Simulation summary

Formula & Symmetry & System & Theory & Remark & Result \\
\hline
fluorite-type cobalt disilicide & Fm3̄m, #225 & - & RPBE & - & ΔV/V relative to rev-vdW-DF2, relaxed cells 2.3 % \\
Ir1 Nb1 & Pmma, #51 & r2SCAN-optimized geometry with lattice parameters b < c < a & PBEsol + Boltzmann transport with a constant mean free path & not checked against measurements & relative resistivity change in a transverse magnetic field (orbital effect, averaged over three axes, B times mean free path of 100 T nm) 2.4 %; relative resistivity change in a transverse magnetic field (orbital effect, averaged over three axes, B times mean free path of 1000 T nm) 44 %; longitudinal orbital magnetoresistance Δρ/ρ at Bℓ = 100 T nm, averaged over three axes 0.66 %; longitudinal orbital magnetoresistance Δρ/ρ at Bℓ = 1000 T nm, averaged over three axes 10 % \\
amorphous In-Ga mixed oxide with a molar In-to-Ga ratio of 1:2 & - & O atom (neighbours Ga at 1.92 Å (which has 4 O), In at 2.05 Å (5 O), In at 2.14 Å (6 O)), quenched structure 2, no defects & r2SCAN ΔSCF & not checked against measurements; a learned potential made the glass & ΔBE(O 1s) relative to the O mean in the defect-free film -0.64 eV \\
isolated C⁰–Ba⁰ atom pair & - & lowest-energy electronic solution found & scalar-relativistic r2SCAN & - & E_HOMO at R = 0.45 Å -3.30 eV; E_HOMO at R = 0.5 Å -3.14 eV; E_HOMO at R = 0.6 Å -2.92 eV; E_HOMO at R = 0.7 Å -2.56 eV; E_HOMO at R = 0.8 Å -3.61 eV; E_HOMO at R = 0.9 Å -4.63 eV \\
the gas-phase dissociative electron attachment e⁻ + SiMe3(SH) → SiMe2(SH) + CH3⁻ & - & - & PBE0-D3(BJ)//ωB97X-D3(BJ) & not checked against measurements & thermodynamic threshold energy at 0 K 3.79 eV \\
C at the Σ5 (210)[001] symmetric tilt grain boundary in fcc Ir & - & interstitial, 6.05 solute atoms per nm² & LAK + Landauer transport & the same calculation in r2SCAN missed its lab check on pure metals' clean boundaries; the solute changed the boundary's structure; may not be converged & excess specific resistance relative to the clean boundary 0.492 fΩ m²; RA 0.976 fΩ m²; mean electron reflectivity 66.4 %; area-normalised Landauer conductance, G/A 0.6796 ×10¹⁵ S/m² \\
amorphous Al2O3 between TiN(001) electrodes with 5.2 more O per nm² & - & Al atom (bonded to 4 O at 1.76 to 1.87 Å; bonded to the added O; 3.2 Å into the amorphous Al2O3 from the electrode's outer plane) at interstitial O (2.1 Å into the amorphous Al2O3 from the electrode's outer plane) in a stack & LAK ΔSCF on r2SCAN geometries & atoms' shifts narrowly missed their lab check; one small model of the interface; the stack has a lower, rebuilt form; includes a wider rearrangement of the stack; atoms move off their sites; the shift's zero is unsure by a few tenths of an eV; the frozen core made Al's shifts 12% off in test molecules & shift in the aluminum 2p core-electron binding energy from its mean between 3 and 5.5 Å from the metal in defect-free amorphous Al₂O₃ 0.26 eV \\
dangling bond of C3≡Si• type near the Al₂O₃/4H-SiC(0001) interface & - & at a depth of 0.9 Å in 4H-SiC, measured from interface 1 between its Si face (0001) and Al₂O₃ & HISS & one site in one model; the same calculation in HSE06 failed its lab check & E(+1/0) − EV in terms of the 4H-SiC valence band edge 1.97 eV; E(0/-1) − EV in terms of the 4H-SiC valence band edge 3.04 eV \\
gaseous BCl2(NMe2) & - & name: dichloro(dimethylamino)borane & ωB97M-V//ωB97X-D3(BJ) & the ion is at best metastable & B 2p contribution to the orbital occupied by the extra electron at the optimized anion geometry 38 %; B 2s contribution to the orbital occupied by the extra electron at the optimized anion geometry 16 %; Cl 3p contribution to the orbital occupied by the extra electron at the optimized anion geometry 13 %; N 2p contribution to the orbital occupied by the extra electron at the optimized anion geometry 10 %; excess-electron orbital weight outside the occupied free-atom shells (relaxed anion) 17 %; root-mean-square (RMS) radius of the orbital occupied by the extra electron in the geometry-optimized anion 2.2 Å \\
4H-SiC & P63mc & P migration by the interstitial mechanism, path: the lowest for long-range travel within one plane, charge +3 & r2SCAN meta-GGA & not checked against measurements & diffusion energy barrier 1.49 eV \\
amorphous In-Ga-Zn oxide (In:Ga:Zn = 1:1:4) & - & O atom (bonded to 2 In and 1 Zn; 3.00 Å from the defect) at an O vacancy (charge +2; the missing O was bonded to 1 In and 3 Zn; nearest metals In at 2.0 Å, Zn at 2.4 Å, Zn at 2.4 Å, Zn at 2.5 Å and Zn at 3.1 Å) & r2SCAN meta-GGA & not checked against measurements; a learned potential made the glass; without the cell's charged background, about 0.2 eV higher per unit of positive charge; with the core hole its sign may differ & O 1s binding energy shift without final-state effects, relative to the O average in the defect-free film -0.18 eV; initial-state O 1s core-level binding energy shift relative to the same atom in the defect-free structure 0.07 eV \\
amorphous In-Ga-Zn oxide (In:Ga:Zn = 1:3:6) & - & O atom (bonded to 4 Zn; 2.63 Å from the defect) at interstitial H (charge -1; as H on metal; nearest metals Ga at 1.6 Å, Zn at 2.0 Å, Zn at 2.1 Å, Zn at 3.2 Å and Zn at 3.3 Å) & r2SCAN meta-GGA & such values missed their lab check; a learned potential made the glass; usually not the lowest form at this charge & C_Q(¹⁷O) 1.20 MHz; EFG asymmetry parameter η 0.39 \\
dicopper oxide (Cu₂O) & Pn3̄m, #224 & Cr interstitial defect, under the most favourable growth conditions for the dopant, Δμ_Cr = -3.96 eV relative to the elemental phase & r2SCAN with HSE06 band edges & a lower state may be missing; not checked against measurements & formation energy in the 0 charge state with the Fermi level at the valence band maximum 5.70 eV \\
clean C54-TiSi₂(001) & - & F atom (bonded to C; F-C 1.35 Å; one of 3 alike) of intact adsorbed hexafluoroacetylacetone (enol), surface concentration Γ = 0.64 nm⁻² & r2SCAN on r2SCAN+rVV10 geometries & the thin slab distorts; the surface is metastable, as it has a lower form & ground-state Bader charge of F -0.67 e; Bader charge on F in the core-hole state, including the charge of the hole 0.04 e; ΔN_Bader of the adsorbate (core-hole state minus ground state, overestimates charge transfer) 0.42; highest minus lowest initial-state F 1s core-level shift (CLS) among like atoms 0.15 eV \\
adsorbate-free Cu(111) surface & - & ordered monolayer of the alcohol C18H38O (R-OH → RO* + ½ H2, R = octadecyl), 2-molecule cell, 5.21 molecules/nm² & optB88-vdW on rev-vdW-DF2 geometries & not checked against measurements & energy change per molecule on reaction of the gas with the uncoated surface (negative if energy is released) -2.23 eV \\
gaseous Mo(OH)4 & - & name: tetrahydroxomolybdenum & r2SCAN-D4//ωB97X-D3(BJ) & the singlet is spin-contaminated, so the true gap may differ much & ΔE_elec(singlet − triplet) 0.34 eV \\
(0001) face of beta-Si₃N₄ carrying 6.0 NH₂ sites and 6.0 NH sites per nm² & - & band of the symmetric N-H stretch of weakly hydrogen-bonded NH2 bonded to Si (2 modes per cell) at the reacting site before the step N-H* + SiH3(NiPr2) → N-SiH3* + HNiPr2, 1.5 nm² per periodic cell & rev-vdW-DF2 & such values missed their lab check in r2SCAN+rVV10 & harmonic band position averaged over modes with intensities as weights 3392 cm-1 \\
reaction MoF₆* + H* → MoF₅* + HF* on Mo(110) precovered with 5.3 H per nm² & - & slab cell with a surface area of 1.12 nm² & harmonic transition-state theory on RPBE//rev-vdW-DF2 & only an estimate, as no saddle converged; may be too fast, as any rise to the separated fragments isn't counted; further bonds break past the saddle & log10 of the forward rate constant in s⁻¹ at 200 °C, per site at unit coverages 4.4; log10 of the forward rate constant in s⁻¹ at 300 °C, per site at unit coverages 5.9; log10 of the forward rate constant in s⁻¹ at 400 °C, per site at unit coverages 7.0 \\
the reaction Al(C2H5)3Cl* + TiCpCl2* → Ti(C2H5)CpCl2* + Al(C2H5)2Cl* on Al-terminated γ-TiAl(110) & - & - & harmonic transition-state theory on optB88-vdW//rev-vdW-DF2 & the same calculation in rev-vdW-DF2 missed its lab check on barriers; a lower path, on which other bonds change too, may exist; only an estimate, as no saddle converged; further bonds break past the saddle & log10 of the forward rate constant in s⁻¹ at 200 °C, per site at unit coverages -3.0; log10 of the forward rate constant in s⁻¹ at 300 °C, per site at unit coverages -0.3; log10 of the forward rate constant in s⁻¹ at 400 °C, per site at unit coverages 1.5; log10 of the reverse rate coefficient in s⁻¹ per surface site at 300 °C, for unit coverages of the reacting species 2.6 \\
Si in place of Al at the 180° domain wall on (11-20) in wurtzite AlN & - & the armchair inversion boundary, charge +1, one defect per 107 Å² of wall, wall moving held flat & r2SCAN+rVV10 & not checked against measurements & clean-wall barrier for an equal wall area 2.042 eV \\
amorphous InGaZnO4 & - & O atom (bonded to 5 Zn; 3.06 Å from the defect) at interstitial H (charge -1; as a hydroxyl; nearest metals Zn at 2.5 Å, Ga at 2.7 Å, Zn at 2.7 Å, In at 2.8 Å and Zn at 2.8 Å) & HSE06 on r2SCAN geometries & such values missed their lab check; a learned potential made the glass; metals trap two of the electrons, and in HSE06 such forms are almost never as stable as charge +1; includes a lasting rearrangement of the glass & C_Q(¹⁷O) 1.74 MHz \\
GaN:Be (P63mc, [Be] = 2.7×10²¹ cm⁻³, 6.25% of Ga sites) & - & periodically repeated neutral dopants, lattice constants fixed at the undoped r2SCAN values, no SOC & r2SCAN meta-GGA & not checked against measurements & rigid-band Fermi energy measured downward from the valence band edge of the dopant-free host at matched hole density 0.269 eV; Fermi-level density of states N(EF) for the same number of holes in rigid host bands 1.6e+22 per eV per cm³ \\
Si–Si bond cleavage by water in the presence of aqueous F⁻ in the Si model cluster SiH₂(SiH₃)-SiH₃ & - & 3 additional explicit water molecules, 1 M etchant, direct pathway without adduct formation & PBE0-D3(BJ)/SMD//B3LYP-D4 & this method missed its lab check & reactant-complex free energy at 25 °C, referenced to the free reactants 29.2 kJ mol⁻¹; ΔG(separated reactants → intermediate) at 25 °C, with the bond cleaved and a new substituent on the central atom 97.4 kJ mol⁻¹; relative free energy of the second transition structure (H transfer) at 25 °C, with the sum of the isolated reactants set to zero 98.2 kJ mol⁻¹; product-complex free energy at 25 °C, referenced to the free reactants -20.2 kJ mol⁻¹ \\
polar orthorhombic (Pca21) Hf0.5Zr0.5O2 with Ga on 18.8% of the cation sites and compensating vacancies on 4.69% of the O sites & - & stress-free, one quasi-random Hf13Zr13Ga6O61 cell, single domain, axis 1 the long one and 3 along the polarization as counted from fluorite & r2SCAN meta-GGA & not checked against measurements & d33 -3.8 pm/V; d31 -2.9 pm/V; d32 -1.3 pm/V; d15 -2.4 pm/V; d24 6.5 pm/V; d33,f of a substrate-clamped film along the c axis -4.87 pm/V \\